DFT results

Crystal; Space group; Theory; Result
orthorhombic TlPdPu₂S₄; #63; r2SCAN meta-GGA; "orbital-resolved DOS at E_F for Tl 6s (eV⁻¹ per Tl atom) 0.022; orbital-resolved DOS at E_F for Tl 6p (eV⁻¹ per Tl atom) 0.035; orbital-resolved DOS at E_F for Pd 4d (eV⁻¹ per Pd atom) 0.60; orbital-resolved DOS at E_F for Pu 6d (eV⁻¹ per Pu atom) 0.082; orbital-resolved DOS at E_F for Pu 5f (eV⁻¹ per Pu atom) 1.87; orbital-resolved DOS at E_F for S 3p (eV⁻¹ per S atom) 0.16"
orthorhombic Cu₅AgZn₂; #38; r2SCAN meta-GGA; "orbital-resolved DOS at E_F for Cu 3d (eV⁻¹ per Cu atom) 0.077; orbital-resolved DOS at E_F for Ag 4d (eV⁻¹ per Ag atom) 0.041; orbital-resolved DOS at E_F for Zn 3d (eV⁻¹ per Zn atom) 0.006"
monoclinic Ti₅Nb₂Mo₂; #12; r2SCAN meta-GGA; "orbital-resolved DOS at E_F for Ti 3d (eV⁻¹ per Ti atom) 1.34; orbital-resolved DOS at E_F for Nb 4d (eV⁻¹ per Nb atom) 0.89; orbital-resolved DOS at E_F for Mo 4d (eV⁻¹ per Mo atom) 0.63"
Tl3MnAl2Te6; C2/m; r2SCAN+rVV10; "orbital-resolved DOS at E_F for Tl 6s (eV⁻¹ per Tl atom) 0.10; orbital-resolved DOS at E_F for Tl 6p (eV⁻¹ per Tl atom) 0.081; orbital-resolved DOS at E_F for Mn 3d (eV⁻¹ per Mn atom) 0.36; orbital-resolved DOS at E_F for Al 3p (eV⁻¹ per Al atom) 0.026; orbital-resolved DOS at E_F for Te 5s (eV⁻¹ per Te atom) 0.009; orbital-resolved DOS at E_F for Te 5p (eV⁻¹ per Te atom) 0.41"
Ca2Au2In3; C2/m; r2SCAN meta-GGA; "orbital-resolved DOS at E_F for Ca 3d (eV⁻¹ per Ca atom) 0.46; orbital-resolved DOS at E_F for Au 5d (eV⁻¹ per Au atom) 0.093; orbital-resolved DOS at E_F for In 5s (eV⁻¹ per In atom) 0.072; orbital-resolved DOS at E_F for In 5p (eV⁻¹ per In atom) 0.53"
monoclinic Sr₄Pd₂Zn; #8; r2SCAN meta-GGA; "orbital-resolved DOS at E_F for Sr 4d (eV⁻¹ per Sr atom) 0.48; orbital-resolved DOS at E_F for Pd 4d (eV⁻¹ per Pd atom) 0.070; orbital-resolved DOS at E_F for Zn 3d (eV⁻¹ per Zn atom) 0.004"
Sc5NpN6; C2/m; r2SCAN meta-GGA; "orbital-resolved DOS at E_F for Sc 3d (eV⁻¹ per Sc atom) 0.25; orbital-resolved DOS at E_F for Np 6d (eV⁻¹ per Np atom) 0.16; orbital-resolved DOS at E_F for Np 5f (eV⁻¹ per Np atom) 0.51; orbital-resolved DOS at E_F for N 2p (eV⁻¹ per N atom) 0.031"
monoclinic Hf₂Mo₂C₃; #12; r2SCAN meta-GGA; "orbital-resolved DOS at E_F for Hf 5d (eV⁻¹ per Hf atom) 0.28; orbital-resolved DOS at E_F for Mo 4d (eV⁻¹ per Mo atom) 0.84; orbital-resolved DOS at E_F for C 2p (eV⁻¹ per C atom) 0.13"
tetragonal ZrPt₆Cd; #123; r2SCAN meta-GGA; "orbital-resolved DOS at E_F for Zr 4d (eV⁻¹ per Zr atom) 0.21; orbital-resolved DOS at E_F for Pt 5d (eV⁻¹ per Pt atom) 0.82; orbital-resolved DOS at E_F for Cd 4d (eV⁻¹ per Cd atom) 0.014"
Cr2O2(PO4)(P2O7); P21/c; r2SCAN+U; "orbital-resolved DOS at E_F for Cr 3d (eV⁻¹ per Cr atom) 0.42; orbital-resolved DOS at E_F for P 3p (eV⁻¹ per P atom) 0.004; orbital-resolved DOS at E_F for O 2p (eV⁻¹ per O atom) 0.13"
tetragonal La₂RuCuN; #123; r2SCAN meta-GGA; "orbital-resolved DOS at E_F for La 5d (eV⁻¹ per La atom) 0.45; orbital-resolved DOS at E_F for La 4f (eV⁻¹ per La atom) 0.064; orbital-resolved DOS at E_F for Ru 4d (eV⁻¹ per Ru atom) 0.35; orbital-resolved DOS at E_F for Cu 3d (eV⁻¹ per Cu atom) 0.062; orbital-resolved DOS at E_F for N 2p (eV⁻¹ per N atom) 0.063"
orthorhombic V₃Cr₃B₄; #38; r2SCAN meta-GGA; "orbital-resolved DOS at E_F for V 3d (eV⁻¹ per V atom) 0.68; orbital-resolved DOS at E_F for Cr 3d (eV⁻¹ per Cr atom) 0.61; orbital-resolved DOS at E_F for B 2p (eV⁻¹ per B atom) 0.051"